Calculated properties

* triclinic Ag4S3O3 (P1): GGA-PBEsol lowest optical-branch frequency at the BZ center (negative for an imaginary mode) 73.90 cm-1